Computed values

Crystal, Functional, Machine learning force field (MLFF) energy of nondissociative H2 adsorption at MLFF-relaxed geometries [eV]
(111) Cu3Au-type Cu3Pd surface, PET-MAD, -0.20